{"formula": "MgCu3S2TeSe", "sg": "Pm", "xc": "PET-OMat-S (machine-learned potential)", "remark": "without LO-TO splitting", "highest-frequency Γ mode without LO–TO splitting [1/cm]": 366}
{"formula": "NaBaCdP", "sg": "P4/nmm", "xc": "PBEsol", "remark": "without LO-TO splitting", "highest-frequency Γ mode without LO–TO splitting [1/cm]": 205}
{"formula": "YTiVIr2", "sg": "I-4m2", "xc": "PBEsol", "remark": "without LO-TO splitting", "highest-frequency Γ mode without LO–TO splitting [1/cm]": 307}
{"formula": "Mg3SnSe2Te2", "sg": "P4/mmm", "xc": "PET-OMAD-S (machine-learned potential)", "remark": "without LO-TO splitting", "highest-frequency Γ mode without LO–TO splitting [1/cm]": 252}
{"formula": "LiGe6", "sg": "Cmcm", "xc": "PET-OMat-S (machine-learned potential)", "remark": "without LO-TO splitting", "highest-frequency Γ mode without LO–TO splitting [1/cm]": 262}
{"formula": "CaLaLiSSe2", "sg": "Cmcm", "xc": "PET-MAD-S 1.6 (machine-learned potential)", "remark": "without LO-TO splitting", "highest-frequency Γ mode without LO–TO splitting [1/cm]": 417}
{"formula": "Co3CuIn2", "sg": "P3m1", "xc": "SevenNet-0 (machine-learned potential)", "remark": "without LO-TO splitting", "highest-frequency Γ mode without LO–TO splitting [1/cm]": 268}
{"formula": "WCu3Al2", "sg": "P63/mmc", "xc": "PBEsol", "remark": "without LO-TO splitting", "highest-frequency Γ mode without LO–TO splitting [1/cm]": 360}